Si5 Sn1 (C2/m), substitutional antimony impurity at the tin site (Sb<sub>Sn</sub>), 1 in 6 by SCAN => calculated widest band gap in the vicinity of the Fermi level 0.384 eV, calculated energy of the lowest unoccupied state relative to the highest occupied state 0.000 eV